First-principles data

According to DFT-PBEsol, a Zn substitutional on Ga (next to 1 P and 3 Sb) in Ga₄Al₂P₃Sb₃ [Pm, #6] (on 1 of 8 sublattice sites) has a calculated occupied-unoccupied gap of 0.000 eV. At the DFT (r2SCAN) level, a (1 0 0)-oriented Ag₂InGaSe₂Te₂ surface [C2, #5] (12.5 Å thick film) shows a γ_surf of 0.54 J/m^2. At the N12 level, a (1 0 0)-oriented Ca₂CdSbBi surface [Cmc2₁, #36] (9.3 Å thick film) shows an ionization energy of 3.55 eV. At the hybrid DFT (HSE06) level, a (1 0 0)-oriented TiCoGe₂ surface [P4/nmm, #129] (9.2 Å thick film) shows a calculated band-gap energy of 0.00 eV. At the DFT-PBEsol level, a neutral S vacancy (site 1 of 2) in BaCu₂S₂ [Pnma, #62] (40-atom host supercell, chemical potentials taken from the elemental phases) shows a formation energy E_f of 3.50 eV. At the hybrid DFT (HSE06) level, a neutral Te vacancy in RbAg₃Te₂ [P3̄m1, #164] (36 atoms/cell) shows an average outward displacement of the defect's nearest neighbors of 0.151 Å and a displacement d_max of the most displaced host atom of 0.407 Å. At the DFT (r2SCAN) level, the (110) surface of Pu [Fddd] (10.3 Å film) shows an average nearest-neighbor distance of 2.362 Å, a z_max − z_min of the slab's atomic positions of 8.883 Å and a shortest interatomic distance of 2.331 Å. At the HSE03 level, a (1 0 0)-oriented Hf₂TaNbGe₂ surface [Immm, #71] (5.7 Å thick film) shows a calculated band-gap energy of 0.00 eV. According to WC, a Cl substitutional on N in CaRhN [P4/mmm, #123] (on 1 of 8 sublattice sites) has a DOS within ~0.4 eV of EF of 0.450 states/eV per atom. At the DFT (r2SCAN) level, a W substitutional on Re in ReSTe [F4̄3m, #216] (on 1 of 16 sublattice sites) shows a calculated occupied-unoccupied gap of 0.000 eV. At the MS-B86bl level, a (112̄0)-oriented MnPtGe surface [P6̄m2, #187] (10.6 Å thick film) (remark: doubtful: it includes the strain energy of another functional's geometry) shows a γ_surf of 1.33 J/m^2. According to rVV10, a two-dimensional crystal of ordered HfS₀.₅Se₁.₅ [P2₁/m, #11] (1L) has a cleavage energy of 0.38 J/m^2. At the DFT-PBEsol level, Ba₄Li₃AgCu₄As₈ [I4̄2m, #121] shows an E_form of -0.69 eV/atom. According to DFT (LDA), CaHgBr₂ [R3̄m, #166] (remark: doubtful: it relaxed to a cell whose proportions differ from the given one's by over 8%) has a V/N of 36.2 Å3/atom. According to hybrid DFT (HSE06), a neutral Br vacancy (site 6 of 6) in CsLi₂YBr₆ [P1, #1] (30 atoms/cell) has an average outward displacement of the defect's nearest neighbors of -0.202 Å and a displacement d_max of the most displaced host atom of 0.342 Å. At the r2SCAN+SOC level, a (112̄0)-oriented PtPd₅ surface [P6̄m2, #187] (5.4 Å thick film) shows a calculated band-gap energy of 0.00 eV.